Calculated properties

## platinum(IV) oxide (PtO2) in P21/c
r2SCAN+rVV10 results
enthalpy of formation: -0.60 eV per atom
measured: PtO2 (phase not stated): formation enthalpy = -133.98 kJ/mol (298 K)

## KPdO2(NO3) in P3
r2SCAN+rVV10 results
enthalpy of formation: -0.84 eV per atom

## SrGd2Mg2 in I4/mmm
DFT-PBE results
enthalpy of formation: -0.04 eV per atom

## RhMnO4 in Cmmm
DFT-r2SCAN results
enthalpy of formation: -1.45 eV per atom

## NiCo3UB in P6/mmm
DFT-r2SCAN results
enthalpy of formation: -0.22 eV per atom

## GaZnNiMn3 in Immm
DFT-r2SCAN results
enthalpy of formation: -0.20 eV per atom

## LiSi2Sb3 in Imm2
HSEsol results
enthalpy of formation: 0.02 eV per atom

## FeY2Rb2O5 in P1
r2SCAN+U results
enthalpy of formation: -2.69 eV per atom

## ScTh2H6 in I4/mmm
r2SCAN+rVV10 results
enthalpy of formation: -0.62 eV per atom

## Pb2CdHgSr4 in P4/mmm
DFT-r2SCAN results
enthalpy of formation: -0.66 eV per atom

## Mn2TlAsTe in P4/nmm
r2SCAN+rVV10 results
enthalpy of formation: -0.39 eV per atom

## Ag2UCl6 in P-3
r2SCAN+rVV10 results
enthalpy of formation: -1.50 eV per atom

## RbTaF6 in Fm-3m
DFT-PBE results
enthalpy of formation: -3.29 eV per atom

## UNiC2 in P4/nmm
DFT-r2SCAN results
enthalpy of formation: -0.20 eV per atom

## NbTaK2Se6 in Cm
r2SCAN+rVV10 results
enthalpy of formation: -1.09 eV per atom

## PbAu2O4 in I41/a
DFT-r2SCAN results
enthalpy of formation: -0.59 eV per atom